rhombohedral ScIn2AlO6 (R3), R3-type order, 46% pairs of dissimilar atoms by LAK (remark: doubtful: it includes the strain energy of another functional's geometry) => energy difference ΔE with respect to the R3 arrangement having 42% dissimilar-atom pairs 0.259 meV/atom